At the DFT (PBEsol) level, Zn4AuPd3Sr4 (Pm) shows a DOS within ~0.4 eV of EF of 0.454 states/eV per atom, a modulus of rigidity (Hill average) of 23.53 GPa, a VRH-averaged elastic modulus E of 62.53 GPa, a Γ-point frequency of the computational cell's topmost phonon branch of 161.3 1/cm, a mixing enthalpy with respect to Pnma SrPdZn and Pnma SrAuZn of 2.637 meV atom⁻¹ and a VRH Poisson's ratio of 0.329. According to DFT-LDA, a Zr substitutional on Sc in Al4ScLa (F-43m) (sublattice concentration 1/4) has a DOS within ~0.4 eV of EF of 0.606 states/eV per atom. At the r2SCAN meta-GGA level, a neutral Ta vacancy defect (site 1 of 3) in TaVC2 (P3) (calculated in a cell of 36 atoms) shows a DOS within ~0.4 eV of EF of 0.451 states/eV per atom. At the r²SCAN+SOC level, Ti4SnC2P (P-6m2) shows a DOS within ~0.4 eV of EF of 0.368 states/eV per atom. According to HSE06 hybrid DFT, a Zn substitutional on Pt in Pd5PtLa2 (Pbam) (sublattice concentration 1/4) has a DOS within ~0.4 eV of EF of 0.187 states/eV per atom. At the DFT (PBEsol) level, Hf substituting for Y in cubic Laves phase YCo2 (Fd-3m) (1 in 8) shows a DOS within ~0.4 eV of EF of 1.268 states/eV per atom, a spin polarisation near the Fermi level of -38.09 %, a net spin magnetization integrated over the cell of 10.2 Bohr magnetons and a max. atomic spin moment ms of 0.804 Bohr magnetons. At the r²SCAN+SOC level, Sn4AgIr3Sr2 (P-4m2) shows a DOS within ~0.4 eV of EF of 0.581 states/eV per atom. According to DFT (PBEsol), TaTi9Rh6 (Cm) (far pair) has a DOS within ~0.4 eV of EF of 0.878 states/eV per atom and an E_int of the pair (< 0 for attraction) of -0.598 eV. At the BEEF-vdW level, a neutral Sr interstitial in Ga6Sr (P4/mmm) (calculated in a cell of 28 atoms) shows a DOS within ~0.4 eV of EF of 0.288 states/eV per atom. According to HSE06 hybrid DFT, Si substituting for Pd (site 1 of 2) in D022 NbPd3 (I4/mmm) (3.7% Si) has a DOS within ~0.4 eV of EF of 0.362 states/eV per atom. At the r2SCAN meta-GGA level, Sr2Pt3GaSi4 (C222) shows a DOS within ~0.4 eV of EF of 0.349 states/eV per atom. According to optB88-vdW, neutral Mo on the Ti site (site 1 of 2) in MoWTi2S8 (Pmm2) (calculated in a cell of 24 atoms) has a DOS within ~0.4 eV of EF of 0.521 states/eV per atom.